DFT results

crystal, symmetry, system, theory, remark, result
La3CuSnS7, "P63, #173", "As incorporated on the S sublattice (site 3 of 3), 1/28 substitution", r2SCAN+D3(BJ)-ATM, -, calculated widest gap near the Fermi level 1.318 eV; calculated gap between filled and empty levels 0.466 eV
Mg8SiSn3, "Pm-3m, #221", -, HSE, -, calculated widest gap near the Fermi level 0.332 eV; calculated gap between filled and empty levels 0.332 eV
Cs2HfBrI5, "I4mm, #107", "neutral I-on-Hf antisite, 36-atom supercell", DD-r2SCANH, doubtful, calculated widest gap near the Fermi level 1.967 eV
CaOF, C2/m, "N substituting for O, 25% N", r2SCAN0, -, calculated widest gap near the Fermi level 3.614 eV; calculated gap between filled and empty levels 3.614 eV; net spin moment of the cell 1 μB; largest spin moment on one atom 0.496 μB